Computed values

With r²SCAN, we obtain for iron tetrafluoride (FeF₄) [P2₁/c, monoclinic] an average volume per atom of 12.5 Å³/atom. With HSE06, we obtain for vanadium dioxyfluoride (VO₂F) [Cc, monoclinic] a calculated energy band gap of 2.92 eV. With r²SCAN, we obtain for the (112) surface of ZrWN2 [Pnma] an electron work function of 4.07 eV. Calculations on Bi₂IrVTe₆ [R3, rhombohedral] with r2SCAN+rVV10 yield a site magnetic moment (max.) of 2.15 μ_B, a magnetic polarization J of 0.08 T, an absolute spin polarisation at the Fermi level of 98 % and a magnetic energy difference ΔE = E_other − EFM (lowest-energy other order) of 55 meV per magnetic atom. Calculations on the Nb₆NiCu(321) surface [Pm3̄, cubic] with r²SCAN yield an electron work function of 3.84 eV. Calculations on CsCuTe₃ [C2/c, monoclinic] with r2SCAN+rVV10 yield a calculated energy band gap of 0.17 eV. Calculations on CsBaBi [Pnma, orthorhombic] with r2SCAN+rVV10 yield a heat of formation of -0.93 eV atom⁻¹. Calculations on Hf₆Nb₂Mn₁₁ [P6̄m2, hexagonal] with r2SCAN+DMFT at 600 K with a fixed double counting, paramagnetic yield a band gap of the paramagnetic state from DMFT of 0.0 eV, a largest instantaneous local magnetic moment along one axis from DMFT of 2.31 μ_B and a max. long-lived local moment mz (DMFT, PM phase) of 1.00 μ_B. Calculations on CoAlCr₂N₄ [R3̄m, rhombohedral] with r²SCAN yield a density of 6.02 g/cm³, a formation energy with respect to competing phases of 139 meV atom⁻¹ and a cohesion energy of 5.01 eV atom⁻¹. With r2SCAN+rVV10, we obtain for Na₃SmSb₂ [Ia3̄, cubic] (remark: 4f moments left out) a net magnetic moment μ of 0.00 μ_B/atom. Calculations on digallium pentatelluride (Ga₂Te₅) [I4/m, tetragonal] with r2SCAN+rVV10 yield a net magnetic moment μ of 0.00 μ_B/atom. With r²SCAN, we obtain for Na₂MnCoH₆ [Fm3̄m, cubic] a K0 of 67 GPa. Calculations on Ta₂W₂O₉ [C2/m, monoclinic] with r2SCAN+U yield an average volume per atom of 13.8 Å³/atom. With r2SCAN+rVV10, we obtain for Ni₁₁IrTa₆Te₁₂ [Cm, monoclinic] a net magnetic moment μ of 0.00 μ_B/atom. With r²SCAN, we obtain for LaAl₄Si₃ [C2/m, monoclinic] a formation energy with respect to competing phases of 96 meV atom⁻¹, a cohesion energy of 4.23 eV atom⁻¹ and a DOS at the Fermi level of 0.41 per eV per atom. With r2SCANh, we obtain for Cs₃Ge₈Bi [Imm2, orthorhombic] a heat of formation of -0.12 eV atom⁻¹. With r²SCAN, we obtain for Sc₅C₂ [P6₃/mmc, hexagonal] (remark: the magnetic order is undecided) a net magnetic moment μ of 0.09 μ_B/atom. With HSE06, we obtain for Cu3Pt2GaIr6S16 [I-42m] a calculated energy band gap of 1.34 eV. With r²SCAN, we obtain for the (010) face of bismuth indate (BiInO₃) [Cmc2₁, orthorhombic] a surface energy γ of 0.68 J/m². Calculations on Li2Mn2GaTe5 [C2] with r²SCAN yield a heat of formation of -0.65 eV atom⁻¹. With r²SCAN, we obtain for BaAuInO4 [P2/c] a calculated energy band gap of 2.01 eV. Calculations on MoRh7 [P-6m2] with r²SCAN yield an average volume per atom of 13.9 Å³/atom. With r²SCAN, we obtain for ZrMnAu2 [P4/nmm] a site magnetic moment (max.) of 4.09 μ_B, a magnetic polarization J of 0.00 T, an absolute spin polarisation at the Fermi level of 0.00 % and a magnetic energy difference ΔE = E_other − EFM (lowest-energy other order) of -368 meV per magnetic atom. With rev-vdW-DF2, we obtain for TiSnSe₃ [Pnma, orthorhombic] a density of 5.50 g/cm³ and a DOS at the Fermi level of 0.043 per eV per atom.